r2SCAN on r2SCAN+rVV10 geometries gives an F atom (bonded to 2 Hf of the surface) of reacted WF6 (split into F5OW (with O from the slab, on Hf) and F (on Hf)) on bare monoclinic HfO2(001) (coverage 0.95 per nm²) (remark: the surface is metastable, as it has a lower form; other products may be lower) a Bader charge of F (ground state) of -0.75 e, a Bader charge of F (with the core hole, counting its charge) of 0.00 e and an adsorbate's gain of Bader electrons with the core hole (which overstates the charge transfer) of 0.29. transition-state theory on r2SCAN+rVV10 gives the reaction Si-O + HF → Si-F + H-O of one molecule with one Si-O bond in H-containing amorphous SiOCN (11 at.% H, simulated as Si₄₀O₄₀N₁₈C₁₀H₁₄) (at one 1.64 Å bond picked for a low product, with the attacked Si bonded to 3 O and 1 C, and the leaving O to 2 Si at an angle of 144° to the bond) (remark: not checked against measurements; the glass is a bond-switching model; may be several orders of magnitude too high; no tunnelling or back reaction) a log10 of the rate constant in s⁻¹ (once the molecule is beside the bond, 25 °C) of 5.3 and a log10 of the rate per bond in s⁻¹ (in equilibrium with the gas at 1 bar, 25 °C) of -8.8. ωB97M-V//PBE0-D3(BJ) predicts that the gas-phase reaction Ir(acac)(chd) + NH3 → Ir(NH2)(chd) + Hacac (acac: acetylacetonato, chd: 1,3-cyclohexadiene) (remark: not checked against measurements) has a reaction enthalpy at 298 K of 106.2 kJ/mol, a Gibbs energy of reaction at 298 K and 1 bar of 91 kJ/mol, a Gibbs energy of reaction at 500 K and 1 bar of 79 kJ/mol and a Gibbs energy of reaction at 700 K and 1 bar of 67 kJ/mol. r2SCAN+rVV10 gives the etch step SOCl2(g) → Cl (on 1 Ti) + SOCl (on 1 O and 1 Ti) (SOCl2 breaking its S-Cl bond) on TiO₂(101) (anatase, clean surface) (1.16 nm² cell) (remark: charges from the smooth valence density) a Bader charge of the reacting Ti atom at the transition state of 2.31 e, a Bader charge of the reacting O atom at the transition state of -1.03 e, a Bader charge of the reacting S atom at the transition state of 1.83 e and a Bader charge of the reacting Cl atom at the transition state of -0.51 e. HSE predicts that an O vacancy next to 2 substitutional N on 2 neighboring O sites, near the interface of amorphous Al₂O₃ on amorphous InGaZnO₄ (2.4 Å into the amorphous InGaZnO4 from interface 1) (remark: one site in one model; the defect moves or rebonds away from this site) has a net spin moment (charge state +1) of 1 μB and a largest Hirshfeld spin of one atom, on N (charge state +1) of 0.74 μB. r2SCAN molecular dynamics gives the recoil ejection of SiH2 from the surface of hydrogen-terminated silicon (100)-(2×1) with singly capped dimer atoms, modified by adding 0.8 × 10¹⁴ cm⁻² of HCl (kick along the outward normal to the group SiH2 as a whole, which has 2 Si-Si bonds to the surface and whose Si lies 1.78 Å below the highest atom, 1.18 nm² cell at 0 K, one trajectory after a recoil of 6.438 eV) a gain in potential energy (at 8.47 fs) of 0.90 eV, a gain in potential energy (at 18.21 fs) of 2.54 eV, a gain in potential energy (at 29.14 fs) of 3.91 eV, a gain in potential energy (at 47.27 fs) of 5.30 eV, a gain in potential energy (at 87.03 fs) of 5.41 eV and a gain in potential energy (at 157.49 fs) of 5.24 eV. PBEsol on r2SCAN geometries predicts that interstitial O (1.8 Å into the amorphous HfO2 from the electrode's outer plane; nearest its centre are O at 0.0 Å, Ti at 1.8 Å and Hf at 2.2 Å) in a stack of amorphous HfO2 between TiN(001) electrodes with 5.2 more O per nm² (remark: atoms' shifts narrowly missed their lab check; one small model of the interface; the stack has a lower, rebuilt form; includes a wider rearrangement of the stack; atoms move off their sites) has an initial-state O 1s binding-energy shift caused by the defect (one atom 3.5 Å from the defect's centre, the lower in value of 2 sorts there) of -0.16 eV, an initial-state O 1s binding-energy shift caused by the defect (one atom 3.5 Å from the defect's centre, the higher in value of 2 sorts there) of -0.02 eV and an initial-state Ti 2p binding-energy shift caused by the defect (one atom 3.5 Å from the defect's centre) of -0.22 eV. transition-state theory on rev-vdW-DF2//r2SCAN+rVV10 (no better than guessing on published processes) predicts that the initial uptake of (2,4-dimethylpentadienyl)(ethylcyclopentadienyl)ruthenium after the inhibitor aniline (100 Pa; a layer with a one-molecule gap in each cell wherever it stays) on clean TiN(100) versus amorphous SiO₂ with a surface OH density of 4.1 per nm² (precursor at 10 Pa) (remark: this method missed its lab check on sticking probabilities; first steps on ideal surfaces, not a film's selectivity; one patch of a glass that a learned potential made; the limits are for a further step that takes 1 s or no time; the slab has a lower form; this approach missed its lab check on selectivity; uptake on SiO2 is rough; uptake on TiN(100) is rough) has a lower limit of log10 of the uptake rate on TiN(100) over that on SiO2 (150 °C) of -50.5 and a upper limit of log10 of the uptake rate on TiN(100) over that on SiO2 (150 °C) of -41.1. optB88-vdW//r2SCAN+rVV10 predicts that H2 adsorbed on RuO₂(110) (clean surface) (1.18 nm² cell) (remark: not checked against measurements; its electronic state is in doubt; r2SCAN+rVV10's magnetism here may be an artefact) has a molecular adsorption energy (negative if bound) of -0.48 eV. TASK on r2SCAN geometries gives InAs:Zn (F-43m, [Zn] = 1.1×10²¹ cm⁻³, 6.25% of the In sublattice) (periodic array of neutral dopants, at the undoped r2SCAN+rVV10 lattice, no spin-orbit coupling) (remark: not checked against measurements) a band velocity relative to the undoped band's (corrected for the array's band folding, at the Fermi surface) of 0.99, a spectral weight kept by the unfolded band (at the Fermi surface) of 95 %, a share of the band on Zn (at the Fermi surface) of 3.2 % and a share of the band on the replaced atom before doping (at the Fermi surface) of 1.6 %. LAK on r2SCAN geometries predicts that an In atom (bonded to 6 O; 2.68 Å from the defect) at interstitial H (charge +1; as a hydroxyl; nearest metals In at 2.5 Å, In at 2.6 Å, In at 2.7 Å, In at 2.7 Å and In at 3.0 Å) in amorphous InGaZnO_x (In/Ga/Zn molar ratio 5/1/3) (remark: such values missed their lab check, which had only other elements; a learned potential made the glass) has a quadrupole coupling C_Q of ¹¹⁵In of -86 MHz. r2SCAN ΔSCF gives an In atom (neighbours O at 2.07, 2.13, 2.19, 2.22, 2.25 and 2.36 Å; nearest metal Ga at 3.17 Å; 2.63 Å from the defect) at interstitial H (charge +1; as a hydroxyl; nearest metals Zn at 2.4 Å, In at 2.6 Å, In at 2.7 Å, In at 2.8 Å and In at 2.8 Å) in amorphous InGaZnO4 (cooled at 3 K/ps) (remark: not checked against measurements; a learned potential made the glass; without the cell's charged background, about 0.2 eV higher per unit of positive charge) a core-level In 3d binding-energy shift (relative to its element's mean in the defect-free film) of -0.05 eV.